{"compound": "Mg6NiO8", "space_group": "Fm-3m, No. 225", "system": "neutral point defect Li_{i}, periodic cell with 60 atoms", "method": "optB86b-vdW+U", "M_tot per cell [μ_B]": 1, "largest local magnetic moment (spin contribution) [μ_B]": 1.015}
{"compound": "Ba2SrUO6", "space_group": "R-3, No. 148", "system": "neutral point defect V_{Ba}, periodic cell with 30 atoms", "method": "DFT-PBEsol", "M_tot per cell [μ_B]": 1.968, "largest local magnetic moment (spin contribution) [μ_B]": 0.172}